First-principles data

compound & system & method & remark & result \\
\hline
amorphous 1:1:2 indium-gallium-zinc oxide & Ga atom (with a share of the trapped electrons; neighbours O at 1.87, 1.93 and 1.93 Å; nearest metal Zn at 2.58 Å; 1.62 Å from the defect) at an O vacancy (charge 0; the missing O was bonded to 1 Ga and 2 Zn; nearest metals Zn at 1.6 Å, Ga at 1.6 Å, Zn at 2.1 Å, Zn at 3.3 Å and Ga at 3.3 Å) & LAK ΔSCF on r²SCAN geometries & not checked against measurements; a learned potential made the glass; includes a lasting rearrangement of the glass & Ga 2p core-level shift (CLS) from the mean Ga binding energy in the pristine film -0.52 eV \\
β-gallium oxide & complex of a Sn-for-Ga substitution and the H interstitial, charge 0, on the Ga site with 6 O at 1.94 to 2.07 Å, atom: Ga with 1 H at 1.70 Å and 4 O at 1.88 to 1.90 Å, 1.7 Å from the defect & r²SCAN ΔSCF & such values missed their lab check, which had only other elements & gallium 2p core-electron binding energy minus its value at the same site in the defect-free lattice -0.52 eV; Ga 2p core-level binding energy shift relative to the average over Ga sites in the perfect crystal -0.48 eV; initial-state term of ΔE$_B$(Ga 2p) (defective minus perfect crystal, same site) -0.37 eV; screening contribution to the Ga 2p binding-energy shift with respect to the corresponding site in the pristine crystal -0.15 eV \\
a-GaZnO (Ga:Zn = 1:1) & Ga atom (neighbours O at 1.86, 1.90 and 1.91 Å; H at 1.56 Å; nearest metal Ga at 2.93 Å; 1.56 Å from the defect) at an O vacancy holding one H (charge -1; as H on metal; the missing O was bonded to 1 Ga and 3 Zn; nearest metals Ga at 1.8 Å, Zn at 2.6 Å, Zn at 2.6 Å, Zn at 2.7 Å and Ga at 2.8 Å) & LAK ΔSCF on r²SCAN geometries & not checked against measurements; a learned potential made the glass; metals trap two of the electrons; includes a lasting rearrangement of the glass; without the cell's charged background, about 0.2 eV higher per unit of positive charge & Ga 2p core-level shift (CLS) from the mean Ga binding energy in the pristine film 0.55 eV \\
Al$_2$O$_3$ on (110) In$_{0.5}$Ga$_{0.5}$As & Ga atom (bonded to 1 F at 1.92 Å and 3 As at 2.43 to 2.57 Å; bonded to the added F; 1.4 Å into the In0.5Ga0.5As from the interface) at an As dangling bond (backed by two Ga and one In) with added F (charge -2; 1.7 Å into the In0.5Ga0.5As from the interface) in a stack & PBEsol ΔSCF on HSE06 geometries & atoms' shifts narrowly missed their lab check; one small model of the interface; the alloy is an ordered stand-in; the passivant doesn't stay bonded at the defect; the defect has rebonded away from its first site & Ga 2p binding energy shift referenced to the average in the interior of defect-free In$_{0.5}$Ga$_{0.5}$As -0.37 eV; initial-state contribution to the Ga 2p core-level shift relative to the mean line position inside defect-free In$_{0.5}$Ga$_{0.5}$As -0.74 eV; final-state contribution to the Ga 2p binding-energy shift relative to the mean line inside defect-free In$_{0.5}$Ga$_{0.5}$As 0.37 eV \\
a-InGaO (In:Ga = 1:5) & Ga atom (neighbours O at 1.90, 1.90, 1.95 and 2.05 Å; H at 1.66 Å; nearest metal Ga at 2.86 Å; 1.66 Å from the defect) at an O vacancy holding two H (charge 0; as two H on metals; the missing O was bonded to 3 Ga; nearest metals Ga at 2.0 Å, Ga at 2.1 Å, Ga at 2.5 Å, Ga at 3.4 Å and In at 3.5 Å) & HSE06 ΔSCF on r²SCAN geometries & not checked against measurements; a learned potential made the glass & Ga 2p core-level shift (CLS) from the mean Ga binding energy in the pristine film -0.26 eV \\
amorphous 10:1:1 indium-gallium-zinc oxide & Ga atom (neighbours O at 1.80, 1.82, 1.87 and 1.87 Å; nearest metal Zn at 3.03 Å), no defects, quench #6 & r²SCAN ΔSCF & not checked against measurements; a learned potential made the glass & Ga 2p core-level shift (CLS) from the mean Ga binding energy in the pristine film -0.23 eV \\
a-GaZnO (Ga:Zn = 1:2) & Ga atom (with a share of the trapped electrons; neighbours O at 1.86, 1.89 and 1.94 Å; nearest metal Ga at 2.47 Å; 3.79 Å from the defect) at interstitial H (charge -1; as a hydroxyl; nearest metals Zn at 2.4 Å, Zn at 2.5 Å, Ga at 2.6 Å, Zn at 2.7 Å and Ga at 3.2 Å) & r²SCAN ΔSCF & not checked against measurements; a learned potential made the glass; the structure isn't a minimum in HSE06; metals trap two of the electrons, and in HSE06 such forms are almost never as stable as charge +1; includes a lasting rearrangement of the glass; without the cell's charged background, about 0.2 eV higher per unit of positive charge & Ga 2p core-level shift (CLS) from the mean Ga binding energy in the pristine film 0.09 eV \\
a-InGaO (In:Ga = 3:1) & Ga atom (neighbours O at 1.87, 1.93, 1.96 and 1.96 Å; H at 1.73 Å; nearest metal Ga at 3.03 Å; 1.72 Å from the defect) at interstitial H (charge -1; as H on metal; nearest metals Ga at 1.7 Å, In at 2.3 Å, Ga at 2.9 Å, Ga at 3.2 Å and In at 3.3 Å) & LAK ΔSCF on r²SCAN geometries & not checked against measurements; a learned potential made the glass; usually not the lowest form at this charge; without the cell's charged background, about 0.2 eV higher per unit of positive charge & Ga 2p core-level shift (CLS) from the mean Ga binding energy in the pristine film -0.58 eV \\